DFT results

C5H5NO3S in P21/c, at 2 GPa / rVV10 / electron effective mass: 1.92 m0
ZrHf3Se8 in R-3m / r2SCAN+rVV10 / electron effective mass: 0.40 m0
trigonal thallous nitrite (TlNO2) in P3121, -2.4% biaxial strain in the (0001) plane / optB88-vdW / electron effective mass: 1.01 m0
orthorhombic Cu2CdTiSe2Te2 in Fmm2 / r²SCAN / electron effective mass: 0.80 m0
tetragonal Rb2TeO2F4 in I4/m / r²SCAN / electron effective mass: 0.90 m0
monoclinic C12H8AuN5O3 in C2 / GGA-PBEsol (remark: doubtful) / electron effective mass: 6.27 m0
Mg3HgZn4S8 in P3m1 / GGA-PBEsol / electron effective mass: 0.19 m0
hexagonal SnHBr3 in P63 / r2SCAN+D3(BJ) / electron effective mass: 1.13 m0